Simulation summary

Hf2GeN4 [Fd-3m] by r2SCAN => volume per atom 12 Å³ per atom
SnSc2Ge [C2/m, #12] by r2SCAN => volume per atom 21 Å³ per atom
rock-salt YSb [Fm-3m] by r2SCAN+rVV10 => formation energy from the elements -1.4 eV atom⁻¹ [experiment: formation enthalpy -53 kcal/mol (NaCl type)]
Al2GeSiTe6 [P1, #1] by r2SCAN+rVV10 => formation energy from the elements -0.3 eV atom⁻¹
Ca3ZrO5 [Pnnm] by r2SCAN => computed direct band gap 3.27 eV
BeMgSiO4 [Pc, #7] by evGW0 => computed band gap E_g 8.9 eV
HgMgSe2 [Pmn21, #31] by r2SCAN+rVV10 => volumetric mass density 5.79 g/cm³, ΔE vs. competing phases 35 meV atom⁻¹, atomization energy per atom 2.82 eV atom⁻¹
arsenic pentoxide [P41212, #92] by r2SCAN => volumetric mass density 4.43 g/cm³, ΔE vs. competing phases -141 meV atom⁻¹, atomization energy per atom 4.01 eV atom⁻¹ [experiment: As2O5 (P212121): cohesive energy 4.0329 eV per atom (0 K); As2O5 (phase not stated): density 4.32 g/cm³ (amorphous powder)]
FeTiGe [Pnma, #62] by r2SCAN => volumetric mass density 6.83 g/cm³, atomization energy per atom 4.92 eV atom⁻¹, total density of states (TDOS) at E_F 0.249 per eV per atom
URb3Te4 [P2/c, #13] by r2SCAN+rVV10 => volumetric mass density 4.95 g/cm³, ΔE vs. competing phases 31 meV atom⁻¹, atomization energy per atom 3.45 eV atom⁻¹
V3K2O8 [P4bm, #100] by HSE06 => magnetic moment per atom 0.1 Bohr magnetons per atom
K2TlBi2F10 [P4/m] by r2SCAN => modulus of elasticity in shear 26 GPa, elastic modulus (E) 67 GPa